A pair made of Mg incorporated on the Al sublattice and Si incorporated on the Al sublattice in theta-alumina (charge +1, spin 1/2, on the Al site with 4 O at a mean 1.77 Å and the Al site with 6 O at a mean 1.93 Å, about C1 symmetry, nucleus: Al with 4 O at 1.73 to 1.83 Å, 1.83 Å from the atom with the most spin) was studied in r2SCAN on HSE06 geometries (remark: HSE06, which gave the structure, may spread the hole too far; the isotropic part lacks core polarization), where its ²⁷Al isotropic hyperfine coupling constant equals -19.8 MHz and its ²⁷Al dipolar hyperfine coupling b (A<sub>∥</sub> = a<sub>iso</sub> + 2b) equals 0.69 MHz.